Computed values

crystal & symmetry & method & cell volume per atom [Å3/atom] \\
\hline
SrPbBr4 & I41/amd & r2SCAN+rVV10 & 33 \\
trigonal HgAsO$_{3}$ & P-31m & r2SCAN+D4 & 16 \\
LuTa3B6 & Amm2 & GGA-PBE & 10 \\
tetragonal BaRh$_{2}$Ge$_{2}$ & I4/mmm & GGA-PBE & 22 \\
HfW2O8 & P-3m1 & HSE & 18 \\
orthorhombic CsFe$_{2}$F$_{7}$ & Cmcm & r2SCAN+U & 16 \\
YBC2N2 & R-3m & r2SCAN+rVV10 & 15 \\
hexagonal Ba$_{3}$BiCrO$_{3}$ & P6$_{3}$/m & r²SCAN & 25 \\
orthorhombic calcium dioxide & P2$_{1}$2$_{1}$2$_{1}$ & r²SCAN & 12 \\
trigonal SrHgPb & P3m1 & r²SCAN & 31 \\
triclinic CH$_{3}$PCl$_{3}$ & P1 & r2SCAN+D4 & 19 \\
Mn2SeS & I-42d & r2SCAN+rVV10 & 23 \\